Compound & Symmetry & Functional & Calculated largest gap near E_F [eV] & Calculated energy gap between occupied and unoccupied states [eV] \\
\hline
Ga2AlAs3 & R3, rhombohedral & OFR2 & 0.873 & 0.873 \\